First-principles data

Compound & Symmetry & Case & Theory & Remark & Result \\
\hline
Cl/4H-SiC(112̄0) at 18.6 Cl per nm², starting from the bare surface & - & reaction HCl(g) → Cl(surface) + 1/2 H2(g), cell area 1.07 nm² & HSE06//r2SCAN+rVV10 & r2SCAN+rVV10 missed its lab check on metals; a rebuilt layer, which a real surface needn't reach & avg. reaction energy, zero to current coverage -0.35 eV \\
amorphous Hf2Si2O5N2 & - & reaction Si-O + NH3 → Si-NH2 + H-O of one molecule with one Si-O bond, at one 1.59 Å bond picked for a low transition state, with the attacked Si bonded to 3 O and 1 N, and the leaving O to 1 Si and 1 Hf at an angle of 132° to the bond, at the transition state & r2SCAN+rVV10 & a learned potential made the glass; other bonds change too; the highest of 3 saddles & Si(attacked)–O(leaving) distance 2.35 angstrom; distance from the molecule-derived N to the attacked Si site 1.85 angstrom; interatomic distance between the reacting molecule's N and the migrating H 2.55 angstrom; internuclear distance r from the migrating H to the leaving-group O 0.97 angstrom \\
β-Ga₂O₃ & C2/m, no. 12 & point defect P_O, 4i site, CN = 3 (Ga), mean d = 1.87 Å & HSE & not checked against measurements & most positive stable charge state 7 e \\
single Ni atom adsorbed on Cu(100) at a biaxial strain of −3% & - & - & RPBE & not checked against measurements & activation energy for adatom hopping along the easiest direction 0.669 eV; exchange diffusion barrier with a surface atom 0.850 eV \\
zero-bias junction of FE HfO₂(001) (Pca2_1) with Ti-terminated TiN(111) on both sides & - & 8 cation planes thick, rock-salt TiN strained to fit the film, abrupt single-domain model, polarization counted from cubic fluorite, with 1/2 O removed and 1/2 F added for each outermost cation at its top interface, polarized away from the top interface & r2SCAN+rVV10 & not checked against measurements; includes any change in the interface's reconstruction & energy change from the stoichiometric interface (relative to O2 and F2 at 0 K, uncorrected) 0.90 eV per O replaced \\
amorphous InGaZnO_x (In/Ga/Zn molar ratio 1/2/1) & - & O atom (bonded to 1 In, 1 Ga and 1 Zn; 3.13 Å from the defect) at an O vacancy holding two H (charge +2; as one H on metal and a hydroxyl; the missing O was bonded to 2 In, 1 Ga and 1 Zn; nearest metals Zn at 2.0 Å, In at 2.2 Å, In at 2.3 Å, Ga at 2.5 Å and In at 3.4 Å) & LAK on r2SCAN geometries & such values missed their lab check; a learned potential made the glass & C_Q(¹⁷O) 2.62 MHz \\
ScF3(100) at its fivefold site & - & reaction Sc* + 3 F* + 3 CH3COOH(g) → Sc vacancy + Sc(CH3COO)3(g) + 3 HF(g) at a top Sc atom (originally bonded to 5 F), 1.62 nm² cell & r2SCAN+rVV10 & this method missed its lab check on which materials etch; includes a rearrangement of the surface; the vacancy's form may be peculiar to r2SCAN+rVV10 & overall ΔE per removed atom 4.82 eV \\
an O vacancy in amorphous In-Ga-Sn oxide (In:Ga:Sn = 1:1:1) & - & Fermi level at the conduction band minimum, against ½O2 & HSE & a learned potential made the glass; not checked against measurements & SD of E_form over sites (charge state +2) 0.71 eV \\
the reaction Ti(CH3)Cl3* + H* → Ti(CH3)Cl2* + HCl* on Si-terminated C49-TiSi2(021) (axes a < c < b) & - & - & harmonic transition-state theory on r2SCAN+rVV10//rev-vdW-DF2 & the same calculation in rev-vdW-DF2 missed its lab check on barriers; the surface itself rearranges; only an estimate, as no saddle converged & log10 of the backward rate constant in site⁻¹ s⁻¹ at 300 °C and unit coverages 7.4 \\
Si-H cleavage, SiH₂(CH₃)-H cluster for H-rich SiC or SiCO, OH⁻, aqueous & - & 3 extra explicit H2O, [etchant] = 1 M, associative pathway & ωB97M-V/C-PCM//B3LYP-D4 & this method missed its lab check & G(reactant complex) − G(separated reactants) at 25 °C 33.6 kJ mol⁻¹; G(TS1) − G(separated reactants) for Si–O formation at 25 °C 50.8 kJ mol⁻¹; ΔG(INT1, adduct) at 25 °C relative to separated reactants 42.8 kJ mol⁻¹; ΔG(isolated reactants → transition state 2) for cleavage of the Si–H bond at 25 °C 61.3 kJ mol⁻¹; ΔG of the second intermediate vs. separated reactants (bond broken, new group bound to the center, 25 °C) 37.3 kJ mol⁻¹; ΔG(separated reactants → H-transfer TS3) at 25 °C 37.5 kJ mol⁻¹ \\
SnS-type SnGeSeTe monolayer in which Ge and Se sit on the upper side and Sn and Te on the lower side & - & optimized after seeding polar displacements & LDA & not checked against measurements; the polarization's branch is taken from another method; another form is lower than the polar one & in-plane 2D electric polarization 309 pC/m; metal-ion effective charge averaged over its polar off-centering 5.2 e \\
a-ZrO₂-coated a-Al₂O₃ & - & Zr atom (bonded to 7 O at 2.03 to 2.60 Å; 2.4 Å from the defect's centre; 3.9 Å into the amorphous ZrO2 from the interface) at an O vacancy (charge 0; 4.1 Å into the amorphous ZrO2 from the interface) in a stack & PBEsol ΔSCF on HSE06 geometries & atoms' shifts narrowly missed their lab check; one small model of the interface; includes a wider rearrangement of the stack & Zr 3d chemical shift relative to the same atom in the absence of the defect -1.18 eV; contribution of initial-state effects to the zirconium 3d XPS shift compared with the same atom without the defect -0.52 eV; final-state contribution to the Zr 3d core-level shift relative to the same atom without the defect -0.66 eV \\
amorphous indium zinc oxide with an atomic In:Zn ratio of 1:1 & - & Zn atom (bonded to 4 O at 1.89 to 2.08 Å), quenched sample no. 5, free of defects & r²SCAN & such values missed their lab check; a learned potential made the glass & ⁶⁷Zn quadrupole coupling C_Q (eQV_zz/h) -27.0 MHz; electric-field-gradient (EFG) asymmetry η 0.52 \\
C-type Sc₂O₃ & - & N_O-N_O associate, charge +1, C2 symmetry, atom: one of the defect's two N, with 1 N and 3 Sc as neighbours & r²SCAN & - & largest eigenvalue of the on-site force-constant matrix (all other atoms held fixed) 34.4 eV/Å²; intermediate principal value of the onsite force-constant tensor Φ_ii (all other atoms clamped) 12.2 eV/Å²; on-site force constant along the softest direction (all other atoms fixed) 4.38 eV/Å² \\
YCl₃ + CH₃OH → Y(CH₃O)Cl₂ + HCl (gas-phase protonolysis) & - & - & collision-limit rate theory on ωB97M-V//ωB97X-D3(BJ) & this method missed its lab check on rates; no saddle was found, and the real rate may be far lower; the pair may be trapped as a complex & log10 of an upper bound on the fraction of collisions that lead to reaction at 100 °C in the high-pressure limit -4.1; log10 of an upper bound on the fraction of collisions that lead to reaction at 200 °C in the high-pressure limit -3.3; log10 of an upper bound on the fraction of collisions that lead to reaction at 300 °C in the high-pressure limit -2.8; log10 of an upper bound on the fraction of collisions that lead to reaction at 400 °C in the high-pressure limit -2.4 \\
amorphous Ga-Zn oxide (Ga:Zn = 5:1) & - & O atom (bonded to 3 Ga at 1.83 to 1.95 Å) (the 3rd highest in coupling of 3 such), defect-free, quenched sample 4 & HSE06 on r2SCAN geometries & such values missed their lab check; a learned potential made the glass & C_Q(¹⁷O) 4.19 MHz \\
a-GeS₂ & - & one HCl molecule & transition-state theory on rev-vdW-DF2 on r2SCAN+rVV10 geometries & not checked against measurements; a learned potential made the glass; for the intact gas, which may also react with the glass; may be too low, as a cell with no path isn't counted; uncertain by an order of magnitude or more; a real film may be far more permeable; in some cells the top is approximate, as no saddle converged & median log10 gas permeability over 4 cells (mol·m⁻¹·s⁻¹·Pa⁻¹, dilute limit, 200 °C) -19.6; median log10 gas permeability over 4 cells (mol·m⁻¹·s⁻¹·Pa⁻¹, dilute limit, 400 °C) -18.2 \\
Hf₀.₅Zr₀.₅O₂ (polar orthorhombic Pca2₁) doped with Mg on 3.12% of the cation sublattice and charge-balanced by vacancies on 1.56% of O sites & - & film orientation (001), biaxial strain +1%, one Zr₁₆Hf₁₅MgO₆₃ SQS, switching path: uniform, polar ↔ spacer layer swap & r²SCAN & not checked against measurements & ferroelectric switching barrier 29.7 meV per formula unit; energy of the switched state relative to the initial state, with the dopant sites unchanged 13.6 meV per formula unit; ferroelectric polarization P_s along c, half of the total reversal 2P_s 44.5 μC cm⁻² \\
Hf1 O4 Zr1 & Pc, no. 7 & F_O-Sc_Hf associate, polar orthorhombic phase, Hf and Zr in alternate (001) planes, charge -1, spin 1/2, on the O site with 2 Hf and 1 Zr at a mean 2.11 Å, about C1 symmetry, nucleus: Zr with 6 O at 2.08 to 2.27 Å and 1 F at 2.34 Å, with the most spin & HSE & - & Voronoi atomic spin population ρ 0.477 electrons; integrated s spin density inside the atomic PAW sphere 0.042 electrons; p-orbital spin population in the atom's PAW sphere 0.002 electrons; d contribution to the site's PAW-sphere spin magnetisation 0.347 electrons; f-orbital spin population in the atom's PAW sphere 0.001 electrons \\
Mo in place of Si at the coincidence heterointerface of tetragonal MoSi₂(110) and O-terminated trigonal α-quartz SiO₂(0001) & - & 1 antisite/1.59 nm², 9:7 surface-cell match, twist angle 19°, strain in SiO₂ of 4.4% and 4% & r²SCAN & not checked against measurements; an idealized interface, with no sites tried inside the SiO2; the partner has distorted; the fracture surfaces are metastable; the conductor would break within itself first; the bare oxygen-rich face may have a lower form & E_seg^FS, antisite from bulk MoSi₂ to the MoSi₂ fracture surface (negative = binding) -3.14 eV \\
SiH3(NMe2) adsorbed on AlN(10-10), with one F on each top Al and one H on each top N & - & non-dissociative adsorption, θ = 1.08 nm⁻² & rev-vdW-DF2//r2SCAN+rVV10 & not checked against measurements & adsorption energy E_ads (negative = exothermic) -0.46 eV \\
c-BN & - & Mg_B-v_N associate, charge +1, spin 1/2, about C3v symmetry, nucleus: N with 4 B at 1.49 to 1.61 Å, 1.49 Å from the atom with the most spin, mean of 6 alike & PBEsol on HSE06 geometries & - & isotropic part of the nitrogen-14 hyperfine tensor 0.17 MHz; ¹⁴N anisotropic hyperfine constant b (A∥ = a + 2b) 1.34 MHz; quadrupolar coupling constant C_Q for nitrogen-14 -0.77 MHz; Voronoi atomic spin population ρ 0.020 electrons \\
bare (110)-oriented molybdenum surface & - & C atom (bonded to H and 2 C, and to Mo of the surface) of intact adsorbed RuCp2, θ = 0.89 nm⁻² & RPBE ΔSCF on r2SCAN+rVV10 geometries & its lab check passed, but had no case like this; partly dissociated, with a bond stretched by over 18% & C 1s core-level binding energy relative to E_F (calibrated against one experimental peak) 283.92 eV \\
SiH₃N(CH₃)₂ + SiF₄ → SiH₂FN(CH₃)₂ + SiHF₃ (gas-phase ligand exchange) & - & - & transition-state theory with Eckart tunneling on ωB97M-V//ωB97X-D3(BJ) & not checked against measurements & log10 of the reaction efficiency k/k_coll at 100 °C in the high-pressure limit -23.4; log10 of the reaction efficiency k/k_coll at 200 °C in the high-pressure limit -19.6; log10 of the reaction efficiency k/k_coll at 300 °C in the high-pressure limit -17.1; log10 of the reaction efficiency k/k_coll at 400 °C in the high-pressure limit -15.4 \\